r2SCAN+D4 run on AgBiS2 (space group P63/mmc) finished: formation energy = -0.26 eV/atom; vs experiment: AgBiS2 (phase not stated): formation enthalpy = -118.6 kJ/mol (298 K, EMF)